Calculated properties

formula, symmetry, case, method, remark, result
reaction Sc(N(CH3)2)3(g) + SiH3N(CH3)2(g) → ScSi(s) + 4 CH3NCH2(g) + 7/2 H2(g), -, -, rev-vdW-DF2, "this method missed its lab check, putting depositions too far uphill", "ΔE_rxn (electronic) 4.09 eV; Gibbs reaction energy at 200 °C, all gases at 1 bar each -0.06 eV; Gibbs reaction energy at 300 °C, all gases at 1 bar each -0.78 eV; Gibbs reaction energy at 400 °C, all gases at 1 bar each -1.50 eV"
α-Al2O3, R-3c, "Ge on Al's site next to Ge on Al's site, in its lowest form at each charge", DD-r2SCAN, the pair may not be bound; not checked against measurements, "relaxation volume in charge state +2 with the Fermi level at the valence band maximum 3.4 Å^3; relaxation volume ΔV_rel of the +2 charge state, Fermi energy at the conduction band edge 19.5 Å^3; dΔE_f/dε for (001) in-plane biaxial strain (positive in tension), q = +2, ε_F = 0 at the VBM 72 meV/%; strain derivative of the defect formation energy for uniaxial stress along [100] (tensile strain positive), charge state +2, E_F at the VBM, minimum over defect orientations 25 meV/%; max. dE_f/dε over orientations (uniaxial stress ∥ [100], tensile ε > 0, q = +2, E_F = E_VBM) 26 meV/%"
gas-phase formation of Sn(CH3O)4 and CH4 from Sn(CH3O)3(CH3) and CH3OH by protonolysis, -, -, ωB97X-D3(BJ), -, entropy change from separated reactants to the transition state on the singlet potential energy surface at 298 K and 1 bar -163.1 J/(mol K); zero-point energy of the singlet transition state relative to the separated reactants -7.5 kJ/mol
W-doped MgZnO2 (Pmc2₁) with 3.12% of the Mg sites replaced by W (6.6×10²⁰ cm⁻³), -, "ordered alloy host, neutral periodic dopants, undoped r2SCAN lattice kept, Wyckoff site symmetry m, no SOC", r²SCAN, "not checked against measurements; another form is close in energy, and other methods may prefer it", "mean energy of the minority-spin W d level in the conduction band above the valence band edge 4.85 eV; bottom of the minority-spin W d level in the conduction band above the valence band edge 4.55 eV; minority-spin W d CB-resonance top, E − E_VBM 5.36 eV; filling fraction of the minority-spin W d level resonant with the conduction band 0.0 %; on-site W contribution to the minority-channel W d state in the conduction band 61 %"
gaseous ZnMe2(thf), -, name: dimethyl(tetrahydrofuran)zinc, G0W0@ωB97X-D3(BJ)//ωB97X-D3(BJ), not checked against measurements, "binding energy of occupied level 2, counted from the highest, with levels of like energy grouped 10.0 eV; binding energy of occupied level 3, counted from the highest, with levels of like energy grouped 11.1 eV; binding energy of occupied level 4, counted from the highest, with levels of like energy grouped 12.4 eV; binding energy of occupied level 5, counted from the highest, with levels of like energy grouped 12.5 eV; binding energy of occupied level 6, counted from the highest, with levels of like energy grouped 12.6 eV; binding energy of occupied level 7, counted from the highest, with levels of like energy grouped 12.8 eV"
Mo(110) with one threefold-site O atom per two top-layer Mo atoms (2×1 periodicity), -, "surface Mo atom (bonded to 2 O and 10 Mo, and to C of the adsorbate; 1.1 Å below the adsorbate-free surface's top heavy atom) beside the adsorbed product of the step InMe3 → InMe2* + Me*, adsorbed at an areal density of 0.89/nm²", PBEsol ΔSCF on r2SCAN+rVV10 geometries, "its lab check passed, but had no case like this; the product may have lower forms", "Mo 3d5/2 binding energy (referenced to the Fermi level, calibrated to one measured line) 228.31 eV; Mo 3d5/2 binding energy shift relative to the substrate peak 0.42 eV"
"substitutional La_Ti in the a-HfO2-based stack between TiN(001) electrodes, O excess 5.2 nm⁻²", -, "mixed N/O site (5 N, 1 O), 1.2 Å from the electrode's outermost plane at interface 1, 8.6×10¹³ cm⁻²", PBEsol, one site in one model, net atomic charge of La from Bader analysis 1.97 e
Si(001)/SiO2/HfO2 stack, -, O atom (bonded to 1 Si at 1.60 Å and 1 Hf at 1.97 Å with an angle of 128°; 2.3 Å from the defect's centre; at the SiO2/HfO2 interface nearest the channel's upper face) at an O vacancy (charge 0; 0.1 Å into the amorphous SiO2 from the SiO2/HfO2 interface nearest the channel's upper face) in a stack, PBEsol ΔSCF on HSE06 geometries, atoms' shifts narrowly missed their lab check; one small model of the interface; a final state kept from drawing electrons into an empty level, "ΔBE of O 1s (reference: mean line inside the a-SiO2 on top of the channel, defect absent) -1.81 eV; initial-state part of the O 1s CLS referenced to the defect-free amorphous SiO2 mean line on the channel's upper face -1.09 eV; final-state ΔE_B of O 1s relative to the mean line in amorphous SiO2 on the channel's upper surface without the defect -0.72 eV"
gaseous SbMe2(NCO), -, name: (isocyanato)dimethylantimony, binary-encounter-Bethe (BEB) theory on G0W0 levels//ωB97X-D3(BJ), not checked against measurements, total electron impact ionisation cross-section at 10 eV 0.149 Å²; total electron impact ionisation cross-section at 12 eV 0.759 Å²; total electron impact ionisation cross-section at 15 eV 2.18 Å²; total electron impact ionisation cross-section at 20 eV 5.67 Å²; total electron impact ionisation cross-section at 30 eV 10.6 Å²; total electron impact ionisation cross-section at 50 eV 14.6 Å²
Zr_1 on monolayer MoTe2, -, -, r2SCAN+rVV10, this method missed its lab check on barriers, E_a for hopping along the fast-diffusion direction 0.435 eV
bare rutile GeO2(110), -, "ordered monolayer of C6H6O (R-OH → RO* + H*, R = phenyl, H* on a surface anion), 4.2 molecules/nm², 3 per cell", rev-vdW-DF2, "not checked against measurements; sensitive to the slab's thickness; protons moved, so the layer isn't quite the equation's product", energy of reaction per attached molecule starting from the unfunctionalised substrate and the gas (negative if downhill) -1.45 eV; SAM formation energy per area vs the unfunctionalized surface and gas-phase precursor (favorable when negative) -6.1 eV/nm²
a bilayer of α-In2Se3-type In2Te3 (fourfold side up) on α-In2Se3-type In2Te3 (fourfold side down) in AbBcA BcAaB stacking, -, "sites lettered from the bottom, anions in capitals", optB86b-vdW, "not checked against measurements; a layer's own planes slip at some shifts, so it may keep its form only by symmetry", interlayer shear frequency ω_S in the rigid-layer model 15.1 cm-1; rigid-layer LBM frequency 18.6 cm-1
Ge on Hf's site near the interface of monoclinic HfO2(001) on amorphous SiO2, -, "interface 2 + 0.5 Å into m-HfO2, 7 oxygen neighbours", r²SCAN, one site in one model; includes a wider rearrangement of the stack; involves a charge at which the stack's own anions bond to each other; the same calculation in HSE06 missed its lab check, "spacing of the (q/q−1) and (q+1/q) charge transition levels, U_eff = ε(q/q−1) − ε(q+1/q), at q = +1 -0.71 eV"
ZrB2, P6/mmm, interstitial Cr, optB86b-vdW on r2SCAN geometries, not checked against measurements; may not be converged with the cell's size; it pushes an atom of B off its site, solution energy of Cr relative to bulk Cr 9.26 eV
bixbyite In2O3, No. 206, "boron interstitial defect, defect charge of +3", PBEsol (partly with r2SCAN force constants) + T-matrix, not checked against measurements; the defect's scattering is probably a little low; a charged defect's resonance can depend on the cell's size, "frequency of the lowest phonon-scattering resonance, sharp or broad, determined from scattering phase shifts 2.6 THz"
wurtzite BeO, -, "germanium substitutional on beryllium, electrically neutral", HSE06 (partly with r2SCAN force constants) + T-matrix, not checked against measurements, "frequency of the lowest phonon-scattering resonance, sharp or broad, determined from scattering phase shifts 2.8 THz"